- Mg6NiO8 in Fm-3m, T/K = 600: r²SCAN+U frequency below which phonons contribute 50% of κL 129 cm⁻¹, frequency below which phonons contribute 90% of κL 395 cm⁻¹
- AgAuP3 in C2/m: r²SCAN (remark: By 300 K the gap moves by over half of itself, which is too much for a theory of second order) mh* (Fröhlich model) 0.40 m_0, electron effective mass in the Fröhlich model 0.35 m_0
- CuV4O11 in Cm: r²SCAN (remark: has imaginary modes; without LO-TO splitting) highest Γ-point phonon frequency 1006 cm⁻¹
- LiSr2Fe2N3 in C2/c: r²SCAN average second-order on-site IFC of Li atoms 73 N/m, average second-order on-site IFC of Sr atoms 102 N/m, average second-order on-site IFC of Fe atoms 263 N/m, average second-order on-site IFC of N atoms 182 N/m
- LiZnN in F-43m, electrons: r²SCAN with spin–orbit coupling thermopower at 300 K for a doping level of 1e+18 cm⁻³ -250 μV K⁻¹, thermopower at 300 K for a doping level of 1e+19 cm⁻³ -93 μV K⁻¹, thermopower at 300 K for a doping level of 1e+20 cm⁻³ -27 μV K⁻¹
- FeGe(BO3)2 in P-1, T/K = 300: r²SCAN+U median mean free path of heat-carrying phonons 42 nm, median group velocity of heat-carrying phonons 4.4 km/s, thermal-conductivity-weighted median phonon lifetime 9.0 ps
- CsYSe4 in P4/nbm: r²SCAN+rVV10 average second-order on-site IFC of Cs atoms 30 N/m, average second-order on-site IFC of Y atoms 122 N/m, average second-order on-site IFC of Se atoms 106 N/m
- Sr2InGaO5 in Cmc2_1, T/K = 300: r²SCAN median mean free path of heat-carrying phonons 25 nm, median group velocity of heat-carrying phonons 2.7 km/s, thermal-conductivity-weighted median phonon lifetime 8.0 ps
- indium vanadate in Pnc2: r²SCAN In phonon band center 167 cm⁻¹, V phonon band center 371 cm⁻¹, O phonon band center 446 cm⁻¹
- Rh2VGe in I4/mmm: GGA-PBEsol ħω_p (majority spin) 2.7 eV, density of states at the Fermi energy in the majority spin channel 0.80 per eV per atom, majority-spin electron–phonon coupling constant λ 0.86, electron–phonon transport coupling constant λtr for majority-spin carriers 1.07, ħω_p (minority spin) 2.3 eV, minority-spin DOS at EF 0.085 per eV per atom
- CuGaTeS in Cc, valence-band holes: HSE06 with spin–orbit coupling (PF/τ)_max (300 K, abs(S) ≥ 100 μV/K) 5.9 ×10¹⁰ W/(m K² s)
- rock-salt YP in Fm-3m, holes: HSE06 with spin–orbit coupling thermopower at 600 K for a doping level of 1e+18 cm⁻³ -16 μV K⁻¹, thermopower at 600 K for a doping level of 1e+19 cm⁻³ -15 μV K⁻¹, thermopower at 600 K for a doping level of 1e+20 cm⁻³ -5 μV K⁻¹, thermopower at 600 K for a doping level of 1e+21 cm⁻³ 36 μV K⁻¹